Ca2MgPd2 (Immm, No. 71), (001) top surface, current along [100], single crystal with fully diffuse surfaces
functional: r²SCAN + a Boltzmann size-effect model
remark: not checked against measurements; its bulk resistivity comes from a calculation that missed its lab check
resistivity of a 5 nm wide square wire at 295 K: 23.8 μΩ cm
resistivity of a 10 nm wide square wire at 295 K: 15.0 μΩ cm
resistivity of a 20 nm wide square wire at 295 K: 10.4 μΩ cm

L12 Al3Sc, (110) top surface, current along [001], single crystal with fully diffuse surfaces
functional: r²SCAN + a Boltzmann size-effect model
remark: not checked against measurements; its bulk resistivity comes from a calculation that missed its lab check
resistivity of a 5 nm wide square wire at 295 K: 38.6 μΩ cm
resistivity of a 10 nm wide square wire at 295 K: 22.2 μΩ cm
resistivity of a 20 nm wide square wire at 295 K: 13.9 μΩ cm

purple gold (AuAl2), (001) top surface, current in that plane and perpendicular to [110], single crystal with fully diffuse surfaces
functional: r²SCAN + a Boltzmann size-effect model
remark: not checked against measurements; its bulk resistivity comes from a calculation that missed its lab check
resistivity of a 5 nm wide square wire at 295 K: 28.2 μΩ cm
resistivity of a 10 nm wide square wire at 295 K: 16.8 μΩ cm
resistivity of a 20 nm wide square wire at 295 K: 11.1 μΩ cm

CaCu2Si2 (I4/mmm, No. 139), (111) top surface, current in that plane and perpendicular to [1-10], single crystal with fully diffuse surfaces
functional: r²SCAN + a Boltzmann size-effect model
remark: not checked against measurements; its bulk resistivity comes from a calculation that missed its lab check
resistivity of a 5 nm wide square wire at 295 K: 25.3 μΩ cm
resistivity of a 10 nm wide square wire at 295 K: 16.1 μΩ cm
resistivity of a 20 nm wide square wire at 295 K: 11.5 μΩ cm

Ti2Rh (I4/mmm), (101) top surface, current in that plane and perpendicular to [010], single crystal with fully diffuse surfaces
functional: r²SCAN + a Boltzmann size-effect model
remark: not checked against measurements; its bulk resistivity comes from a calculation that missed its lab check
resistivity of a 5 nm wide square wire at 295 K: 68.8 μΩ cm
resistivity of a 10 nm wide square wire at 295 K: 41.5 μΩ cm
resistivity of a 20 nm wide square wire at 295 K: 27.6 μΩ cm

ScCu2 (I4/mmm, No. 139), (101) top surface, current along [010], single crystal with fully diffuse surfaces
functional: r²SCAN + a Boltzmann size-effect model
remark: not checked against measurements; its bulk resistivity comes from a calculation that missed its lab check
resistivity of a 5 nm wide square wire at 295 K: 30.3 μΩ cm
resistivity of a 10 nm wide square wire at 295 K: 21.1 μΩ cm
resistivity of a 20 nm wide square wire at 295 K: 16.4 μΩ cm

tetragonal Mo5Si3, (111) top surface, current in that plane and perpendicular to [10-1], single crystal with fully diffuse surfaces
functional: r²SCAN + a Boltzmann size-effect model
remark: not checked against measurements; its bulk resistivity comes from a calculation that missed its lab check
resistivity of a 5 nm wide square wire at 295 K: 74.2 μΩ cm
resistivity of a 10 nm wide square wire at 295 K: 56.7 μΩ cm
resistivity of a 20 nm wide square wire at 295 K: 48.3 μΩ cm

β1-Cu3Al (Fm-3m, No. 225), (110) top surface, current in that plane and perpendicular to [1-10], single crystal with fully diffuse surfaces
functional: r²SCAN + a Boltzmann size-effect model
remark: not checked against measurements; its bulk resistivity comes from a calculation that missed its lab check; the phonons aren't converged; the lattice has imaginary phonons at 295 K in one or more functionals
resistivity of a 5 nm wide square wire at 295 K: 15.6 μΩ cm
resistivity of a 10 nm wide square wire at 295 K: 10.1 μΩ cm
resistivity of a 20 nm wide square wire at 295 K: 7.22 μΩ cm

L12 TaIr3, (001) top surface, current along [100], single crystal with fully diffuse surfaces
functional: r²SCAN + a Boltzmann size-effect model
remark: not checked against measurements; its bulk resistivity comes from a calculation that missed its lab check
resistivity of a 5 nm wide square wire at 295 K: 33.8 μΩ cm
resistivity of a 10 nm wide square wire at 295 K: 21.3 μΩ cm
resistivity of a 20 nm wide square wire at 295 K: 14.6 μΩ cm

ScGe (Cmcm), (010) top surface, current in that plane and perpendicular to [001], single crystal with fully diffuse surfaces
functional: r²SCAN + a Boltzmann size-effect model
remark: not checked against measurements; its bulk resistivity comes from a calculation that missed its lab check
resistivity of a 5 nm wide square wire at 295 K: 200 μΩ cm
resistivity of a 10 nm wide square wire at 295 K: 129 μΩ cm
resistivity of a 20 nm wide square wire at 295 K: 94.3 μΩ cm

Nb2B3 (Cmcm, No. 63), (100) top surface, current along [001], single crystal with fully diffuse surfaces
functional: r²SCAN + a Boltzmann size-effect model
remark: not checked against measurements; its bulk resistivity comes from a calculation that missed its lab check
resistivity of a 5 nm wide square wire at 295 K: 23.7 μΩ cm
resistivity of a 10 nm wide square wire at 295 K: 16.1 μΩ cm
resistivity of a 20 nm wide square wire at 295 K: 12.3 μΩ cm

CrB-type YSi (Cmcm), (010) top surface, current along [001], single crystal with fully diffuse surfaces
functional: r²SCAN + a Boltzmann size-effect model
remark: not checked against measurements; its bulk resistivity comes from a calculation that missed its lab check
resistivity of a 5 nm wide square wire at 295 K: 20.3 μΩ cm
resistivity of a 10 nm wide square wire at 295 K: 16.0 μΩ cm
resistivity of a 20 nm wide square wire at 295 K: 13.8 μΩ cm

D023 Al3Zr (I4/mmm, No. 139), (110) top surface, current along [1-10], single crystal with fully diffuse surfaces, D023 structure
functional: r²SCAN + a Boltzmann size-effect model
remark: not checked against measurements; its bulk resistivity comes from a calculation that missed its lab check
resistivity of a 5 nm wide square wire at 295 K: 28.9 μΩ cm
resistivity of a 10 nm wide square wire at 295 K: 19.8 μΩ cm
resistivity of a 20 nm wide square wire at 295 K: 14.5 μΩ cm

Ru2Si (Pnma), (011) top surface, current in that plane and perpendicular to [100], single crystal with fully diffuse surfaces
functional: r²SCAN + a Boltzmann size-effect model
remark: not checked against measurements; its bulk resistivity comes from a calculation that missed its lab check
resistivity of a 5 nm wide square wire at 295 K: 65.2 μΩ cm
resistivity of a 10 nm wide square wire at 295 K: 53.1 μΩ cm
resistivity of a 20 nm wide square wire at 295 K: 47.2 μΩ cm

L12 CuAu3, (110) top surface, current in that plane and perpendicular to [001], single crystal with fully diffuse surfaces
functional: r²SCAN + a Boltzmann size-effect model
remark: not checked against measurements; its bulk resistivity comes from a calculation that missed its lab check
resistivity of a 5 nm wide square wire at 295 K: 24.0 μΩ cm
resistivity of a 10 nm wide square wire at 295 K: 14.7 μΩ cm
resistivity of a 20 nm wide square wire at 295 K: 9.92 μΩ cm

ε-Au3In, (011) top surface, current in that plane and perpendicular to [100], single crystal with fully diffuse surfaces, with the a axis shorter than b
functional: r²SCAN + a Boltzmann size-effect model
remark: not checked against measurements; its bulk resistivity comes from a calculation that missed its lab check
resistivity of a 5 nm wide square wire at 295 K: 30.8 μΩ cm
resistivity of a 10 nm wide square wire at 295 K: 21.7 μΩ cm
resistivity of a 20 nm wide square wire at 295 K: 16.9 μΩ cm